Computed values

r2SCAN+U predicts that SrCuTeO5 [C2/c] has a net magnetic moment μ of 0.00 Bohr magnetons per atom.
DFT (r2SCAN) gives RbMnRuAs2 [I-4m2] a net magnetic moment μ of 0.52 Bohr magnetons per atom.
r2SCAN+rVV10 gives Gd7RuI12 [R-3] a net magnetic moment μ of 0.00 Bohr magnetons per atom.
r2SCAN+rVV10 gives AgCuI2Br6 [P-1] a net magnetic moment μ of 0.00 Bohr magnetons per atom.
DFT (r2SCAN) predicts that Tl2Mn2CrS6 [C2/m] has a net magnetic moment μ of 0.91 Bohr magnetons per atom.
DFT (r2SCAN) gives TaRu5Ga4 [P4/mmm] a net magnetic moment μ of 0.03 Bohr magnetons per atom.
DFT (r2SCAN) predicts that EuV2Al20 [Fd-3m] has a net magnetic moment μ of 0.29 Bohr magnetons per atom.
r2SCAN+U predicts that Fe3Cr2Sb(PO4)6 [P1] has a net magnetic moment μ of 0.14 Bohr magnetons per atom.
r2SCAN+rVV10 gives La2YFeBi [P4/mmm] a net magnetic moment μ of 0.00 Bohr magnetons per atom.
r2SCAN+rVV10 predicts that CuC12N4H8Br2 [P-1] has a net magnetic moment μ of 0.04 Bohr magnetons per atom.
DFT (r2SCAN) predicts that Ti4CrIn3 [P4/mmm] has a net magnetic moment μ of 0.05 Bohr magnetons per atom.
DFT (r2SCAN) gives ScTi2Mn9 [R-3m] a net magnetic moment μ of 0.55 Bohr magnetons per atom.
DFT (r2SCAN) predicts that SrLaRh2O6 [Pmn21] has a net magnetic moment μ of 0.10 Bohr magnetons per atom.
r2SCAN+rVV10 predicts that Cs4CeY3Se8 [R-3m] has a net magnetic moment μ of 0.06 Bohr magnetons per atom.
r2SCAN+rVV10 predicts that LiPtI4 [P21/c] has a net magnetic moment μ of 0.00 Bohr magnetons per atom.
DFT (r2SCAN) gives Ra2YbAg5S6 [C2/m] a net magnetic moment μ of 0.06 Bohr magnetons per atom.
r2SCAN+U+rVV10 predicts that Cs2CuCdBr6 [I4/mmm] has a net magnetic moment μ of 0.00 Bohr magnetons per atom.
DFT (r2SCAN) gives Ti4VGa5 [P4/mmm] a net magnetic moment μ of 0.00 Bohr magnetons per atom.
DFT (r2SCAN) predicts that BiScOsO6 [P-31c] has a net magnetic moment μ of 0.22 Bohr magnetons per atom.
r2SCAN+U+rVV10 predicts that Cs3Rb3VI8 [R-3m] has a net magnetic moment μ of 0.20 Bohr magnetons per atom.
DFT (r2SCAN) gives VFeSi [Pnma] a net magnetic moment μ of 0.00 Bohr magnetons per atom.
DFT (r2SCAN) gives LaTi2Pt2 [I4/mmm] a net magnetic moment μ of 0.00 Bohr magnetons per atom.
r2SCAN+U gives Tl4AgNp3O12 [Im-3m] a net magnetic moment μ of 0.00 Bohr magnetons per atom.
DFT (r2SCAN) gives CaPdO(AsO4) [P-1] a net magnetic moment μ of 0.00 Bohr magnetons per atom.
r2SCAN+rVV10 predicts that K2AcPuSe4 [P2/m] has a net magnetic moment μ of 0.62 Bohr magnetons per atom.
DFT (r2SCAN) gives KNp4O12 [Im-3m] a net magnetic moment μ of 0.06 Bohr magnetons per atom.
DFT (r2SCAN) predicts that Rb4PdO4 [C2/m] has a net magnetic moment μ of 0.22 Bohr magnetons per atom.
DFT (r2SCAN) gives FePd3Cu [Cmcm] a net magnetic moment μ of 0.84 Bohr magnetons per atom.
r2SCAN+rVV10 predicts that Rb2BiNpTe4 [P2/m] has a net magnetic moment μ of 0.00 Bohr magnetons per atom.
DFT (r2SCAN) gives MoNiPt6 [P4/mmm] a net magnetic moment μ of 0.05 Bohr magnetons per atom.
DFT (r2SCAN) predicts that Ti5AuSn3 [Ima2] has a net magnetic moment μ of 0.04 Bohr magnetons per atom.
DFT (r2SCAN) gives BaAm2Si2S8 [Cc] a net magnetic moment μ of 0.92 Bohr magnetons per atom.